First-principles data

Crystal	System	Theory	Remark	Bader atomic charge Q of the attacked phosphorus centre [e]	Bader effective charge of the departing O atom [e]	Bader charge q of the Br from the incoming molecule [e]	Bader effective charge of the H atom that undergoes transfer [e]
phosphorus-doped oxide (PSG) with 1 P per 8 Si (Si₃₂P₄O₇₄ cell)	reaction P-O + HBr → P-Br + H-O of one molecule with one P-O bond, in the product state for a representative 1.55 Å P–O bond, attacked P coordinated by 4 O, leaving O by 1 P and 1 Si at 152° to the bond	r²SCAN+rVV10	the glass is a bond-switching model	3.36	-1.51	-0.36	0.68